First-principles data

GW (G0W0@PBE) run on half-Heusler TiNiSn finished: calculated smallest direct gap = 1.674 eV
PBE run on K2TaNbO6 (space group R3m), at 6 GPa finished: calculated smallest direct gap = 1.804 eV